Computed values

B2 RuAl [Pm-3m] / optB88-vdW / near-Fermi-level density of states (DOS, window half-width ≈ 0.4 eV) 0.790 states/eV per atom
Ta4WTiC6 [P3m1] / HSE06 / near-Fermi-level density of states (DOS, window half-width ≈ 0.4 eV) 0.248 states/eV per atom
Nb4V3MoCr16 [P-43m] / MS-PBEl / near-Fermi-level density of states (DOS, window half-width ≈ 0.4 eV) 1.123 states/eV per atom
MgIrRhAl [F-43m], neutral Ir-on-Rh antisite, 32-atom cell / HSE06 / near-Fermi-level density of states (DOS, window half-width ≈ 0.4 eV) 0.225 states/eV per atom